oxygen vacancy in 2:1:1 amorphous In-Ga-Zn oxide (In:Ga:Zn cation ratio), Fermi level at the conduction band minimum, against ½O2 / r²SCAN (remark: a learned potential made the glass; not checked against measurements) / std. dev. over samples of E_f at the most stable site, charge +2: 0.09 eV / std. dev. over samples of E_f at the most stable site, charge 0: 0.28 eV
H interstitial in amorphous Ga-Zn-O (Ga:Zn = 5:1), Fermi level at the conduction band minimum, against ½H2 / DD-PBE0 (remark: a learned potential made the glass; not checked against measurements) / std. dev. over samples of E_f at the most stable site, charge +1: 0.28 eV / standard deviation across samples of the formation energy at the most stable site in charge state -1 (hydride only for charge -1): 0.18 eV